monoclinic TaSiC2 in Cm, (0 1 0) facet, 6.5 Å film by HSEsol (remark: doubtful: it includes the strain energy of another functional's geometry) -> surface energy 2.10 J/m2